Calculated properties

| Crystal | Symmetry | System | Functional | Remark | Result |
|---|---|---|---|---|---|
| AlSc | Pm-3m | vacancy-mediated migration of Ge, solute Ge substituted for Sc plus an Sc vacancy as the starting pair, whose minimum-energy configuration has Ge on the Al site, rich conditions bounded by the pure elements or by vacancies forming spontaneously, ignoring competing phases | r2SCAN | this method missed its lab check; an upper bound; diffusion in real samples may be far faster | activation energy of diffusion with equilibrium vacancies (Sc-rich) 1.96 eV; activation energy of diffusion with equilibrium vacancies (Al-rich) 0.97 eV |
| (10-10) surface of AlN with one OH group bonded to each outermost aluminum and one hydrogen atom to each outermost nitrogen | - | band of the symmetric Si-C stretch of CH3 bonded to Si (one mode per cell) at the reacting site after the step O-H* + SiMe3(NMe2) → O-SiMe3* + HNMe2, cell area 0.9 nm² | rev-vdW-DF2 | the product may have lower forms | harmonic wavenumber 629 cm-1 |
| gas-phase reaction VOCl3 + HI → VOCl2I + HCl | - | - | PBE0-D3(BJ)//ωB97X-D3(BJ) | the same calculation in ωB97M-V missed its lab check on activation energies | activation enthalpy at 298 K (from separated reactants, singlet path) 53.5 kJ/mol |
| wurtzite GaN | P6_3mc | Li-on-Ga substitution neighboring a Mn-on-Ga substitution, charge -1, Cs symmetry, local vibrational mode: the highest of 7, mostly of atoms other than the defect's Li | RPBE at r2SCAN's lattice | may lie within the host's longitudinal optical band | harmonic wavenumber 759 cm-1 |
| monoclinic ZrO2 | P2_1/c | Si-on-Zr substitution neighboring a Ta-on-Zr substitution, charge 0, spin 1/2, about C1 symmetry, nucleus: O with 1 Si at 1.69 Å and 2 Zr at 2.13 to 2.18 Å, 1.69 Å from the atom with the most spin | PBEsol on HSE06 geometries | this charge is never the stable one | isotropic ¹⁷O hyperfine coupling a -32.2 MHz; axial ¹⁷O hyperfine coupling b (A∥ = a + 2b) -7.94 MHz; quadrupole coupling eQVzz/h of ¹⁷O 2.12 MHz; net spin on the atom (in its Voronoi cell) 0.050 electrons |
| P on In's site near the interface of Al2O3 on In-terminated InP(001) | - | 3.0 Å into the InP from interface 1, the upper cation-terminated (001) face of InP against Al2O3, at a site bonded to 4 P | HSE06 | one site in one model; a metastable level; includes a wider rearrangement of the stack; this method missed its lab check; includes rebonding | vertical level above valence band of InP (charge +1 to +2) 0.26 eV; relaxation energy after the vertical transition (charge +1 to +2) 0.70 eV; mass-weighted displacement ΔQ between the charge states (+2/+1) 22.0 amu^½ Å |
| amorphous In-Ga-Zn-O (In:Ga:Zn = 2:1:2) | - | O atom (bonded to 1 In and 2 Ga; 2.95 Å from the defect) at an O vacancy with one H 2.9 Å away (charge -1; as H on metal; the missing O was bonded to 2 Ga and 1 Zn; the metals nearest to the vacant site are In at 2.1 Å, In at 2.1 Å, Zn at 2.2 Å, Zn at 3.3 Å and Ga at 3.4 Å) | r2SCAN | such values missed their lab check; a learned potential made the glass; it may ionize in a larger cell; metals trap two of the electrons, and in HSE06 such forms are almost never as stable as charge +1; includes a lasting rearrangement of the glass | quadrupole coupling C_Q of ¹⁷O 4.80 MHz; field-gradient asymmetry η 0.28 |
| gas-phase reaction TaBr5 + CH3SH → Ta(CH3S)Br4 + HBr | - | - | ωB97M-V//ωB97X-D3(BJ) | this method missed its lab check on activation energies | activation enthalpy at 298 K (from separated reactants, singlet path) 20.1 kJ/mol |
| isolated Ti(ads) at step B (triangular microfacet) of Os(0001) | - | - | r2SCAN+rVV10 | - | distance to the nearest Os atom (at the step's foot) 2.45 Å; Bader charge (at the step's foot) 1.29 e; magnitude of its Hirshfeld spin moment (at the step's foot) 0.00 μB |
| ZrSiO4 | I4_1/amd | La-on-Zr substitution neighboring a missing O atom, charge +2, spin 1/2, about C1 symmetry, nucleus: O with 1 Si at 1.64 Å and 2 Zr at 2.13 to 2.28 Å, 2.7 Å from the atom with the most spin | HSE06 | the defect's images may have set the spin's place | net p spin on the atom (in its PAW sphere) 0.011 electrons |
| clean Si(111)-(2×2) adatom reconstruction | - | reaction GeCl4(g) → GeCl3* + Cl* (dissociative adsorption; GeCl3 goes to the Si rest atom and Cl to the Si adatom) at an adatom and the nearest rest atom (bare Si and bare Si), 1.54 nm² supercell | HSE06-D3(BJ)//r2SCAN+rVV10 | not checked against measurements | adsorption energy before reaction (negative if bound) -1.03 eV; reaction energy (from the separated reactants to the product) -3.39 eV |
| O vacancy with 2 N in place of 2 O beside it near the interface of amorphous SiO2 on amorphous InGaZnO4 | - | in the amorphous InGaZnO4, 0.7 Å away from interface 2 | HSE06 | one site in one model; its depth differs with its charge | net spin moment (charge state +2) 2 μB; largest Hirshfeld spin of one atom, on N (charge state +2) 1.55 μB |
| fully OH- and H-capped GaAs(110), with one OH atop each uppermost Ga and one H atop each uppermost As | - | etch step *Ga + *AsH + HF(g) + NH3(g) → *Ga-F + *AsH-H + NH3(g) (HF splitting its H-F bond over Ga and AsH, with NH3 as the proton's relay), 1.35 nm² surface cell | ωB97M-V//r2SCAN+rVV10 | not checked against measurements; the surface is metastable, as it has a lower form | co-adsorption energy of both molecules before reaction (negative if bound) -1.36 eV |
| AlGa3P4 | P-43m | Ge-on-P substitution, alloy with ordered site occupancies, growth conditions best suited to forming the defect, μ_Ge − μ_Ge(elemental) = 0 eV, μ_P − μ_P(elemental) = -1.05 eV | r2SCAN with HSE06 band edges | the defect may not keep this charge in a larger cell; not checked against measurements | formation energy with Fermi level at valence band top (charge +2) 1.45 eV |
| beta-Ga2O3 | - | Ca-on-Ga substitution neighboring a Cl-on-O substitution, lowest-energy configuration for each charge state | HSEsol | not checked against measurements | relaxation volume (charge +1, Fermi level at the valence band top) 22.3 Å³; relaxation volume (charge +1, Fermi level at the conduction band bottom) 29.4 Å³ |
| clean (111) surface of aluminum | - | F atom (bonded to W; F-W 1.87 Å) of intact adsorbed WF6, at a coverage of 0.91/nm² | PBEsol ΔSCF on r2SCAN+rVV10 geometries | its lab check passed, but had no case like this; partly dissociated, with a bond stretched by over 18%; at best metastable, as a reacted form is lower | core-level F 1s binding energy (from the Fermi level, calibrated to one measured line) 684.23 eV |
| gas-phase dissociative ionization e⁻ + Se(OH)(OtBu) → Se(OH) + OtBu⁺ (rearranged) + 2 e⁻ | - | - | CCSD(T)//ωB97X-D3(BJ) | not checked against measurements | thermochemical threshold energy at 0 K 8.53 eV |
| amorphous indium gallium oxide with an atomic In:Ga ratio of 1:2 | - | O atom (bonded to 3 In; 2.99 Å from the defect) at an O vacancy holding one H (charge -1; as H on metal; the missing O was bonded to 3 Ga; nearest metals Ga at 1.6 Å, Ga at 2.1 Å, Ga at 2.9 Å, In at 3.1 Å and In at 3.4 Å) | LAK on r2SCAN geometries | such values missed their lab check; a learned potential made the glass; metals trap two of the electrons, and in HSE06 such forms are almost never as stable as charge +1; includes a lasting rearrangement of the glass | quadrupole coupling C_Q of ¹⁷O 5.12 MHz |
| F-decorated As vacancy near the Al2O3 interface on the As-terminated GaAs(001) surface | - | top interface Al2O3/GaAs(001) with As termination, no. 1, 0.7 Å on the GaAs side | HISS | one site in one model; the defect moves or rebonds away from this site; includes a wider rearrangement of the stack; its depth differs with its charge; not checked against measurements | binding energy (positive if bound) relative to a free F atom (charge +1 before and after) 5.73 eV; binding energy (positive if bound) relative to a free F atom (charge 0 before and after) 6.73 eV; binding energy (positive if bound) relative to a free F atom (Fermi level at the VBM of GaAs) 6.54 eV |
| Ir(100) surface carrying 13.6 adsorbed iodine atoms per nm², with no termination before adsorption | - | 1.18 nm² surface cell | r2SCAN+rVV10 | a rebuilt layer, which a real surface needn't reach; from a provisional projection | mean I-Ir ICOHP (added I bonded to 1 Ir) -2.54 eV; mean I-Ir bond order ICOBI (added I bonded to 1 Ir) 0.51 |
| diamond (Fd-3m) with Ga on 0.781% of the C sites (1.4×10²¹ cm⁻³) | - | periodic array of neutral dopants, at the undoped r2SCAN lattice, no spin-orbit coupling | LAK on r2SCAN geometries | not checked against measurements; its carriers are neither clearly free nor bound; the valence band edge is ill-defined | calculated mean energy of the majority-spin impurity band in the gap (above the valence band edge) 0.22 eV; calculated bottom of the majority-spin impurity band in the gap (above the valence band edge) 0.03 eV; calculated top of the majority-spin impurity band in the gap (above the valence band edge) 0.50 eV; filling of the majority-spin impurity band in the gap 95 %; share on Ga of the majority-spin impurity band in the gap 19 %; share on Ga's neighbors of the majority-spin impurity band in the gap 28 % |
| dissociation of adsorbed H2O to adsorbed OH and H on Rh(211) with 1.7 preadsorbed acetylacetonate ligands per nm² | - | 1.78 nm² cell, acac: acetylacetonate | harmonic transition-state theory on r2SCAN+rVV10//rev-vdW-DF2 | the same calculation in rev-vdW-DF2 missed its lab check on clean surfaces' barriers; any barrier to entering the layer is left out; the slab's lower magnetic state isn't used | log10 of the reaction probability per collision from the gas (300 °C, if the layer doesn't block it) -1.6 |
| InP | F-43m | vacant In site at the In-core 30° Shockley partial dislocation, Burgers vector 1/6⟨112⟩, line along ⟨110⟩, glide plane (111), core structure: glide set, with its core atoms paired along the line, one defect per 16.7 Å of line | HSE06 on r2SCAN geometries | the same calculation in r2SCAN missed its lab check in Si; the core shifts or is rebuilt, so it depends on the defects' spacing; includes the potential of a charged line, which depends on the cell; a neighbour fills the vacancy at the core or in the bulk | binding energy to the dislocation (positive if they attract, charge +1) 1.92 eV |
| diamond (Fd-3m) with N on 3.12% of the C sites (5.5×10²¹ cm⁻³) | - | periodic array of neutral dopants, at the undoped r2SCAN lattice, site symmetry 3m, no spin-orbit coupling | r2SCAN | not checked against measurements | shift on doping of the lowest level into which the valence band edge splits (minority spin) -0.205 eV; spectral weight of the lowest level into which the valence band edge splits (minority spin) 65 %; shift on doping of the second-lowest level into which the valence band edge splits (minority spin) 0.301 eV; spectral weight of the second-lowest level into which the valence band edge splits (minority spin) 29 % |